crystal	symmetry	case	method	remark	result
Mn2NbHf	P4/mmm, #123	-	PBEsol+DMFT	-	largest lasting moment of a d shell in the paramagnet 0.271 μB; largest instantaneous moment of a d shell 1.869 μB; mass enhancement of the quasiparticles 1.363
Co3MnLa2As4	P-4m2, #115	-	PBEsol+DMFT	not the ground state	largest lasting moment of a d shell in the paramagnet 3.436 μB; largest instantaneous moment of a d shell 3.603 μB
NbZrHfS6	P312, #149	-	PBEsol+DMFT	-	largest lasting moment of a d shell in the paramagnet 0.286 μB; largest instantaneous moment of a d shell 1.669 μB; mass enhancement of the quasiparticles 1.131
Au6Pd2Cr	C2/m, #12	-	PBEsol+DMFT	not the ground state	largest lasting moment of a d shell in the paramagnet 4.440 μB; largest instantaneous moment of a d shell 4.508 μB
CrPd4	-	(001) film, about 8 Å thick, with Ta for the outermost Cr	PBEsol+DMFT	-	largest lasting moment of a d shell in the paramagnet 4.385 μB; largest instantaneous moment of a d shell 4.460 μB
V5Se4	I4/m, #87	(110) surface, d_slab = 6.5 Å	PBEsol+DMFT	-	largest lasting moment of a d shell in the paramagnet 1.278 μB; largest instantaneous moment of a d shell 2.237 μB; mass enhancement of the quasiparticles 2.188
Pt2FeV	Pmmn, #59	(100) surface, d_slab = 4.3 Å	PBEsol+DMFT	-	largest lasting moment of a d shell in the paramagnet 2.490 μB; largest instantaneous moment of a d shell 2.736 μB
Lu2MnSe4	Fd-3m	S substituting for Se, 12.5% S	PBEsol+DMFT	-	largest lasting moment of a d shell in the paramagnet 4.790 μB; largest instantaneous moment of a d shell 4.813 μB
VZr4C2N3	Imm2, #44	-	PBEsol+DMFT	-	largest lasting moment of a d shell in the paramagnet 0.432 μB; largest instantaneous moment of a d shell 1.846 μB
VTlF2	-	(11-20) film, about 10 Å thick (on the ordered crystal's own axes), with In for the outermost Tl	PBEsol+DMFT	-	largest lasting moment of a d shell in the paramagnet 2.987 μB; largest instantaneous moment of a d shell 3.016 μB
Pt2ScY	Fm-3m, #225	substitutional niobium impurity at the scandium site (Nb_Sc), 1 out of 8	PBEsol+DMFT	-	largest lasting moment of a d shell in the paramagnet 0.179 μB; largest instantaneous moment of a d shell 1.750 μB
Rh3CoMg2Ca4	C2, #5	-	PBEsol+DMFT	-	largest lasting moment of a d shell in the paramagnet 1.000 μB; largest instantaneous moment of a d shell 1.495 μB; mass enhancement of the quasiparticles 1.982
Heusler TiCu2In	Fm-3m	-	PBEsol+DMFT	-	largest lasting moment of a d shell in the paramagnet 0.209 μB; largest instantaneous moment of a d shell 1.691 μB
Co7Hf4Ge6	Im-3m, #229	-	PBEsol+DMFT	-	largest lasting moment of a d shell in the paramagnet 0.157 μB; largest instantaneous moment of a d shell 1.421 μB
Cu3Au-type SnNi3	-	substitutional tungsten impurity at the nickel site (W_Ni), 1 out of 24	PBEsol+DMFT	-	largest lasting moment of a d shell in the paramagnet 0.119 μB; largest instantaneous moment of a d shell 1.004 μB
MoTi3C3N	R3m, #160	substitutional boron impurity at the carbon site (B_C) (site 1 of 3), 1 out of 12	PBEsol+DMFT	-	largest lasting moment of a d shell in the paramagnet 0.093 μB; largest instantaneous moment of a d shell 1.727 μB